{"formula": "CsCl-type RuTi", "xc": "r2SCAN", "D_calc [g/cc]": 8.58, "energy above the lowest-energy combination of other phases [meV atom⁻¹]": -266, "E_coh per atom [eV per atom]": 6.33, "density of states at the Fermi energy [per eV per atom]": 0.23}